First-principles data

Task: estimate the RPBE on r²SCAN geometries result for vacancy-assisted diffusion of substitutional W on Ti sites in Ti₂CN (space group I4₁/amd) (an ordered alloy) (remark: the same calculation in r2SCAN missed its lab check).
Answer: activation energy for diffusion with a frozen-in vacancy concentration 4.14 eV

Q: What does PBE0-D3(BJ)/SMD//B3LYP-D4 with 12 explicit outer waters give for the ligand-exchange equilibrium [Sc(H₂O)₇]³⁺ + H₂PO₄⁻ ⇄ [Sc(H₂PO₄)(H₂O)₅]²⁺ + 2 H₂O in aqueous medium (ligand, in any protonation state: phosphate) (remark: the same calculation in ωB97M-V/SMD missed its lab check; the method's mean absolute error on like measurements is 2.2 log units)?
A: The binding constant expressed as log10 K at 25 °C is 6.5.

Q: What does r²SCAN + T-matrix and Boltzmann transport give for the Zn interstitial (Znᵢ) in gallium arsenide (GaAs) (charge +2, no free-carrier scattering, 1e20 defects/cm³) (remark: this method missed its lab check on dopants that give free carriers; the defect's scattering is probably a little low)?
A: The κph at room temperature for a 20 nm phonon-boundary scattering length is 5.29 W m-1 K-1, the κph at room temperature for a 100 nm phonon-boundary scattering length is 9.95 W m-1 K-1 and the κph at room temperature for a 1000 nm phonon-boundary scattering length is 16.8 W m-1 K-1.

Q: What does DFT-r2SCAN give for an O atom (bonded to 1 In, 1 Ga and 2 Zn; 3.47 Å from the defect) at interstitial H (charge -1; as a hydroxyl; nearest metals Zn at 2.5 Å, Zn at 2.6 Å, In at 2.6 Å, In at 2.8 Å and Ga at 2.9 Å) in amorphous InGaZnO4 (remark: not checked against measurements; a learned potential made the glass; metals trap two of the electrons, and in HSE06 such forms are almost never as stable as charge +1; includes a lasting rearrangement of the glass; without the cell's charged background, about 0.2 eV higher per unit of positive charge; with the core hole its sign may differ)?
A: The initial-state O 1s binding energy relative to the average for oxygen in the defect-free film is 0.13 eV and the O 1s binding energy shift in the initial-state approximation, relative to the same atom without the defect is -0.01 eV.

Q: What does rev-vdW-DF2 give for one Nb atom on a free-standing 1H-NbS₂ monolayer with a top-bottom S vacancy pair at the closest possible separation (at the transition state for passing through)?
A: The distortion energy of the sheet is 2.56 eV.

Task: estimate the r²SCAN on HSE06 geometries result for Zr substituting for Si (ZrSi) in quartz (SiO₂) (space group P3₂21) (charge -1, spin 1/2, about C2 symmetry, nucleus: Zr with 4 O at 2.00 to 2.02 Å, part of the defect and with the most spin) (remark: a lower, rearranged state exists).
Answer: net unpaired spin inside the atomic Voronoi polyhedron 0.608 electrons

Task: estimate the DFT-r2SCAN result for Al at the Σ5 (001) twist GB in fcc Ir (one solute atom per 0.74 nm²) (remark: this method missed its lab check).
Answer: impurity segregation energy from substitutional solution in bulk iridium, energetically most favourable site (negative if bound) -0.20 eV

Task: estimate the PBE0-D3(BJ)//ωB97X-D3(BJ) result for the dissociation of CHFBr₂ into CHBr₂ and F in the gas phase (remark: not checked against measurements).
Answer: dissociation energy at 0 K 4.47 eV

Task: estimate the DD-RSH-CAM result for N substituting for O (NO) in magnesium oxide (MgO).
Answer: r_min(N–O), charge state q = +3 1.26 Å, distance of the N atom from the lattice site, charge +3 1.05 Å, r_min(N–Mg), charge state q = +1 2.22 Å, distance of the N atom from the lattice site, charge +1 0.00 Å, r_min(N–Mg), charge state q = 0 2.14 Å and distance of the N atom from the lattice site, charge 0 0.00 Å

Task: estimate the r²SCAN ΔSCF on r²SCAN+rVV10 geometries result for a C atom (in C2H5; bonded to 2 H and C, and to Si of the surface; one of 2 alike) of reacted GaEt3 (split into C2H5Ga (on Ni) and 2 × C2H5 (on Si)) on clean (010)-oriented NiSi surface (Pnma convention, b shorter than a and c) (coverage 0.89 per nm²) (remark: its lab check passed, but had no case like this; the thin slab distorts; the surface is metastable, as it has a lower form; other products may be lower).
Answer: C 1s BE (vs. EF, one-point calibration to experiment) 283.73 eV

Task: estimate the HSE06-D3(BJ)//r²SCAN+rVV10 result for the ligand transfer F* + TiCl4 → Cl* + TiFCl3, which hands Cl to a top Ga atom (originally bonded to 5 F) on fivefold site on the (01-12) surface of GaF₃ (2.01 nm² cell) (remark: r2SCAN+rVV10 missed its lab check on barriers; no saddle was found; the ligand ends on another atom).
Answer: activation energy from the adsorbed state 0.99 eV and overall activation energy with desorption included, taken as the largest climb from any state to a later one 0.99 eV

Task: estimate the r²SCAN+rVV10 result for a single Ru adatom on the Mo(110) surface whose outermost layer is one-quarter Sn (remark: this method missed its lab check on metal adatoms; the added element's arrangement is assumed).
Answer: adatom binding energy relative to the free atom (negative = bound) -5.307 eV